Simulation summary

[PET-OMat-S (machine-learned potential)] monoclinic ordered Sn0.25Ge0.75Se [Pm], neutral point defect V_Ge (site 1 of 3), 32-atom cell, μ_i = μ_i(pure element) (remark: doubtful: it includes the strain energy of another functional's geometry): ΔE_f = 0.93 eV
[r2SCAN] monoclinic CuZnS4 [P2_1/c]: volume per atom = 16.8 Å³/atom